Simulation summary

- MnHgTe2 in P-4m2, no. 115, -0.75% (001) biaxial strain: DFT-PBE volume 33 Å³/atom
- Si5GeSb8 in Pm, no. 6, under uniaxial strain of +1% in the [100] direction: MACE-MPA-0 (machine-learned potential) volume 33 Å³/atom
- CoSe in P63/mmc, no. 194, constrained to the TiSe lattice: DFT-PBEsol calculated band gap 0.0 eV
- ZrGe3Si2N8 in C2, no. 5: DFT-PBEsol mean distance from the Zr site to its 4 nearest neighbours 2.035 Å
- Sn2Ga2Ni3 in Cm, no. 8: DFT (LDA) density of states within about 0.2 eV of the Fermi level 0.479 states/eV per atom
- GaIn2ScO6 in R3, no. 146, +3% (10-10) biaxial strain: DFT-PBEsol volume 12 Å³/atom
- BP in P63/mmc: rev-vdW-DF2 density 2.170 g/cm³, mean distance to the nearest neighbour 1.856 Å, lattice constant a 3.214 Å, lattice constant c 7.146 Å, mean distance from the P site to its 3 nearest neighbours 1.856 Å; vs experiment: BP (cubic, F-43m): density = 2.97 g/cm³ (theoretical density)
- PbTiBa2O6 in Amm2, no. 38, -1.5% (001) biaxial strain: DFT-PBE (remark: doubtful) hole mass (harmonic mean over directions) 1.377 m_e
- In4N3P in P3m1: DFT-PBEsol calculated band gap 0.0 eV
- zinc-blende HgSe, +1.5% (001) biaxial strain: PET-OMAD-S (machine-learned potential) lowest optical phonon at the zone centre (negative if imaginary) 119.0 cm⁻¹
- L11 NiCu in R-3m, -3.6% biaxial strain in the (0001) plane, other dimensions held: DFT-r2SCAN (remark: doubtful) largest spin moment on one atom 0.293 μB
- MoHfN2 in P-3m1, no. 164: DFT-PBE (remark: without LO-TO splitting) highest zone-center phonon frequency 544 cm-1